DFT results

* monoclinic lead bismuth titanium oxide (Pb$_{17}$BiTi$_6$O$_{36}$) [Pm, No. 6]: r2SCAN+rVV10 formation energy per atom -1.77 eV/atom
* rhombohedral potassium tin oxide (K$_2$Sn$_2$O$_3$) [R32, No. 155]: r2SCAN+rVV10 modulus of elasticity in shear 23 GPa, elastic modulus 56 GPa